Computed values

formula	space group	system	theory	result
HfWZr2Si4	Pm	-	PBE	mean atomic volume 16.6 Å3/atom
trigonal HfVS4	No. 164	under biaxial strain of -1.2% in the (0001) plane	rev-vdW-DF2	a-axis length 3.410 Å; c lattice constant 11.44 Å; ρ_calc 5.155 g/cm^3; mean NN distance 2.449 Å; minimum first-shell distance around S 2.396 Å; longest S–neighbour distance in the first coordination sphere 2.502 Å
tetragonal ordered Cd0.8Hg0.2Se	No. 119	-	HSE06	calculated Eg 1.11 eV
tetragonal ordered Ta0.5Nb0.5Ru	No. 123	under biaxial strain of -2.4% in the (001) plane	PBE	relative change in the (001) interplanar spacing 2.952 %